DFT results

## BaBe₂Sb₂ in #139
r2SCAN results
mean atomic volume: 25 Å³/atom

## ScRhIr₂ in #123
SevenNet-0 (machine-learned potential) results
B0: 198 GPa

## ScGa₂N₃ in #36
r2SCAN results
softest optical mode frequency at q = 0 (negative if unstable): 99.95 cm-1
average lattice thermal conductivity at 300 K: 56.34 W/(m·K)
lattice thermal conductivity (κxx + κyy + κzz)/3 at 300 K with one isotope per element: 59.23 W/(m·K)

## La₂Al₂SeS₃ in #6
AM05 results
electron effective mass m*: 0.59 m_0